{"formula": "tantalum platinum silicide (TaPtSi)", "sg": "No. 62", "xc": "GGA-PBEsol", "formation energy [eV per atom]": -0.77}
{"formula": "cadmium mercury zinc telluride (CdHg2ZnTe4)", "sg": "No. 115", "case": "biaxially strained by +2% in the (110) plane", "xc": "r²SCAN", "cell volume per atom [A^3/atom]": 34.0}
{"formula": "calcium iron silicide (CaFe2Si2)", "sg": "No. 139", "case": "+2% strain along the [100] axis, no transverse cell relaxation", "xc": "GGA-PBEsol", "lowest optical phonon frequency at Γ (imaginary shown as negative) [1/cm]": 190.6}
{"formula": "Mg2Pb2SSe3", "sg": "No. 156", "case": "at the lattice parameters of Mg2Cd2SSe3", "xc": "r²SCAN", "lowest optical phonon frequency at Γ (imaginary shown as negative) [1/cm]": -39.12}
{"formula": "CoPdPt2N", "sg": "P4/mmm", "xc": "GGA-PBEsol", "cell volume per atom [A^3/atom]": 12.7}
{"formula": "scandium aluminum nitride (ScAl2N3)", "sg": "No. 44", "xc": "r²SCAN", "lowest optical phonon frequency at Γ (imaginary shown as negative) [1/cm]": 217.4, "direction-averaged lattice contribution to the thermal conductivity at 300 K [W/(m·K)]": 78.13, "orientation-averaged phonon thermal conductivity at 300 K for isotopically pure material [W/(m·K)]": 78.19}
{"formula": "Ru3Rh2Ag", "sg": "P3m1", "xc": "optB88-vdW", "density of electronic states g(E) within roughly 0.2 eV on either side of the Fermi level [states/eV per atom]": 1.161}
{"formula": "scandium indium nitride (Sc4In3N7)", "sg": "No. 160", "case": "-4.5% axial strain in the [0001] direction", "xc": "PET-OMat-S+D3(BJ) (machine-learned potential)", "strain energy [meV atom⁻¹]": 23.94, "uniaxial stress (+ tensile, − compressive) [GPa]": -14.22}